Q: What does PBE+U give for Sr4Mn2TlO9 in Fmm2?
A: The ΔHf is -2.5 eV atom⁻¹.

Q: What does DFT (PBEsol) give for MoZr4N5 in No. 166 (cell parameters taken from Ti4MoN5)?
A: The density of states within about 0.2 eV of the Fermi energy is 0.303 states/eV per atom.

Q: What does DFT (PBEsol) give for ordered NiGe0.5Si0.5 in No. 26 ((001) plane strained biaxially by +2.4%)?
A: The computed bandgap is 0.0 eV.

Task: estimate the DFT-LDA result for CoNiSnSi in P4mm (remark: doubtful).
Answer: density of states within about 0.2 eV of the Fermi energy 0.526 states/eV per atom

Task: estimate the PET-OMat-S (machine-learned potential) result for Ba2FeSnO6 in Fm-3m.
Answer: volume 14 Å³/atom

Task: estimate the PET-MAD-S 1.6 (machine-learned potential) result for HfTiZr2O8 in P-42m (-1.5% uniaxial strain along [001]).
Answer: total energy per atom referenced to zero strain 2.309 meV per atom and axial stress under uniaxial loading (tensile positive) -4.647 GPa

Task: estimate the DFT (PBE) result for BaYbPBr in R3m.
Answer: volume 32 Å³/atom

Task: estimate the DFT (PBEsol) result for AlAg in No. 6 ((001) plane strained biaxially by +1.5%).
Answer: density of states within about 0.2 eV of the Fermi energy 0.288 states/eV per atom, total energy per atom referenced to zero strain 3.462 meV per atom and average in-plane stress (σxx + σyy)/2 (tensile > 0) 2.316 GPa

Task: estimate the PET-OMat-S (machine-learned potential) result for full-Heusler AlFe2Nb ((001) in-plane biaxial strain of +1.5%, no out-of-plane cell relaxation).
Answer: lowest zone-center optical phonon frequency (negative if imaginary) 210.8 cm-1

Q: What does DFT (PBE) give for yttrium niobate in No. 13?
A: The lattice parameter a is 5.135 Å, the lattice parameter b is 5.489 Å, the unit-cell parameter c is 5.342 Å, the ρ_calc is 5.451 g cm⁻³, the nearest-neighbor distance averaged over all atoms is 1.979 Å and the cell angle beta (conventional cell) is 95.92 degrees.
In the lab, YNbO4 (β-fergusonite, C2/c) shows a density of 5.57 g/cm³ (calculated from cell).

Task: estimate the DFT (PBEsol) result for MoSnO5 in No. 31.
Answer: ρ_calc 4.988 g cm⁻³, nearest-neighbor distance averaged over all atoms 1.871 Å, lattice parameter a 3.774 Å, lattice parameter b 3.880 Å, unit-cell parameter c 13.40 Å and mean distance d_avg of the 6 nearest atoms from the Mo site 1.927 Å

Task: estimate the SevenNet-l3i5 (machine-learned potential) result for ordered W0.25Mo0.75 in No. 10 ((001) plane strained biaxially by -0.75%).
Answer: volume 16 Å³/atom

Q: What does DFT (PBE) give for Zn2Mg2S2SeTe in No. 1 ((001) plane strained biaxially by -1%)?
A: The distance from zinc to the furthest atom in its first coordination sphere is 2.632 Å and the out-of-plane strain ε⊥ for the (001) orientation is 0.948 %.

Task: estimate the DFT (PBE) result for VTi2HfSi4 in No. 47.
Answer: density of states within about 0.2 eV of the Fermi energy 0.604 states/eV per atom

Q: What does r2SCAN meta-GGA give for Ni3K2RbF9 in No. 194?
A: The computed band gap on the k-point mesh, which may exceed the true gap (0 if below 0.1 eV) is 3.32 eV.

Q: What does PBE+D4 give for In2SbBr in No. 187?
A: The computed bandgap is 0.0 eV.

Task: estimate the r2SCANh result for VAsO5 in P-1 (+2% biaxial strain in the (001) plane).
Answer: computed bandgap 2.4 eV

Task: estimate the DFT (PBEsol) result for Ru3Ga4 in C2/m.
Answer: smallest first-neighbour distance of gallium 2.520 Å and distance from gallium to the furthest atom in its first coordination sphere 2.905 Å

Q: What does PBE+U give for MnNa2GeO4 in No. 7?
A: The ΔHf is -2.1 eV atom⁻¹.

Task: estimate the DFT (PBE) result for ordered In0.4Al0.6As in No. 160.
Answer: orientationally averaged effective hole mass (harmonic average) 0.120 m0

Task: estimate the DFT (PBEsol) result for ordered In0.5Al0.5Sb in No. 156.
Answer: volume 32 Å³/atom

Q: What does HSE06 hybrid DFT give for neodymium monoxide in No. 225?
A: The max. atomic spin moment ms is 3.106 Bohr magnetons.

Q: What does MACE-MPA-0+D3(BJ) (machine-learned potential) give for Zn2SnGeO6 in R3 (+0.75% biaxial strain in the (10-10) plane)?
A: The total energy per atom referenced to zero strain is 1.171 meV per atom and the average in-plane stress (σxx + σyy)/2 (tensile > 0) is 2.340 GPa.

Task: estimate the GLLB-SC result for a sheet of Sb2STe2 (+2.4% biaxial strain in its plane) (remark: doubtful).
Answer: orientationally averaged effective hole mass (harmonic average) 1.079 m0